First-principles data

At the rigid-ion Morse (force field) level, ZnSnO3 in Amm2 (remark: without LO-TO splitting) shows a highest Γ-point phonon frequency of 813 cm-1.